decomposition of *CH$_3$OH to *CH$_3$ and *OH on CO-modified Ru(0001) (CO coverage 9.8 nm⁻²), 1.02 nm² cell / rev-vdW-DF2 (remark: this method missed its lab check on clean surfaces' barriers; the barrier may be too high, as the path starts above the reactants' lowest state) / energy barrier for the surface reaction from the adsorbed initial state 2.11 eV / reverse activation barrier from the separately adsorbed products 2.41 eV / apparent activation energy relative to the gas-phase reactant 1.06 eV / ΔΔE_TS (covered − clean, each vs. gas phase) 0.13 eV
decomposition of *Rh(CH$_2$CHCH$_2$)$_3$ to *Rh(CH$_2$CHCH$_2$)$_2$ and *CH$_2$CHCH$_2$ on NH-modified Rh(211) (NH coverage 7.9 nm⁻²), 1.78 nm² cell / RPBE//rev-vdW-DF2 (remark: an adsorbed state may be short-lived; the reactant is unbound in this method, so this means little) / energy barrier for the surface reaction from the adsorbed initial state 0.19 eV